DFT results

1. Bi1 K1 S1 Te1 [R3m, no. 160], R3m order with 50% unlike pairs: GGA-PBEsol energy measured from that of the R3m ordering with an unlike-pair fraction of 33% 23.26 meV atom⁻¹
2. Bi1 K1 S1 Se1 [P2/m, no. 10]: r²SCAN-L (remark: doubtful: it includes the strain energy of another functional's geometry) energy measured from that of the R3m ordering with an unlike-pair fraction of 33% 8.313 meV atom⁻¹